DFT results

ordered AgInSe1.5S0.5 in C2 / HSE06+D3 / volume per atom: 26.0 Å³/atom
SnAc2I2 in R-3m / r2SCAN+rVV10 / modulus of rigidity (G): 12 GPa / Young's modulus E: 29 GPa
(201)-oriented Ba4H6O surface in P42/nmc / r2SCAN meta-GGA / E_surf: 0.32 J/m2
LiNbO3-type ZnTiO3 in R3c, Lu on Ti's site / r2SCAN, against HSE06's band edges / acceptor level position above Ev: 0.47 eV / ionisation energy of the defect's deepest level with respect to the closer band edge: 0.47 eV
BeZn3S4 in R3m, interstitial Ni atom (Ni_i) / the study of a defect (r2SCAN, against HSE06's band edges) / defect formation energy at mid-gap under the most favorable growth conditions: 1.94 eV / interstitial formation energy at mid-gap (elemental reference): 1.94 eV
Mn3InC in Pm-3m, (111) surface / r2SCAN meta-GGA / E_surf: 1.64 J/m2
CuAs2O6 in C2/m / HSE06 hybrid DFT / volume per atom: 9.9 Å³/atom
Zr12ZnCa7O32 in Cm / r2SCAN meta-GGA / modulus of rigidity (G): 44 GPa / Young's modulus E: 116 GPa
Li2CeP2 in P-3m1 / DD-r2SCANH with spin-orbit coupling / calculated Eg: 1.32 eV
Ti2HfN in C2/m / r2SCAN meta-GGA / volume per atom: 15.1 Å³/atom
AgSrP in P63/mmc / r2SCAN meta-GGA / ρ: 5.38 g/cm^3 / energy relative to competing phases: -56 meV atom⁻¹ / cohesive energy per atom: 3.58 eV atom⁻¹
RuBiTe in P21/c / r2SCAN+rVV10 / formation energy per atom: -0.23 eV atom⁻¹
Al2C in P63/mmc / r2SCAN meta-GGA / formation energy per atom: -0.07 eV atom⁻¹
NbInO3 in P1 / HSE06 hybrid DFT / calculated smallest direct gap: 1.65 eV / ρ: 5.64 g/cm^3 / energy relative to competing phases: 71 meV atom⁻¹
AgSr2Ge3 in Fmmm / r2SCAN meta-GGA / volume per atom: 25.2 Å³/atom
In2GeTe in I-42d / a search for surface states (r2SCAN) (remark: may differ on a face or cut of like energy) / calculated band gap narrowing due to unoccupied surface states: 0.00 eV / calculated band gap narrowing due to occupied surface states: 0.00 eV / calculated energy range of the band gap covered by surface states: 0.00 eV